Na2Ge2S5 (space group Cmcm) | hybrid DFT (HSE06) | calculated Eg^dir 3.80 eV | calculated Eg (with SOC) 3.75 eV
C24H46Cl2P2Pd (space group P-1) | hybrid DFT (HSE06) | calculated Eg^dir 4.17 eV | calculated Eg (with SOC) 4.13 eV
PdCoCuO4 (space group Imma) | hybrid DFT (HSE06) | calculated Eg^dir 1.45 eV | calculated Eg (with SOC) 1.04 eV
BaMnAs2O8 (space group C2/m) | hybrid DFT (HSE06) | calculated Eg^dir 3.61 eV
EuIBr (space group Pnma) | hybrid DFT (HSE06) | calculated Eg^dir 3.10 eV | calculated Eg (with SOC) 2.83 eV
Ca4GeI4 (space group C2/m) | r²SCAN+rVV10 | calculated Eg^dir 0.87 eV | calculated Eg (with SOC) 0.78 eV
CdMgCs2As2 (space group P-4m2) | hybrid DFT (HSE06) | calculated Eg^dir 1.35 eV | calculated Eg (with SOC) 1.19 eV
KLiCrCl6 (space group C2) | hybrid DFT (HSE06) | calculated Eg^dir 1.34 eV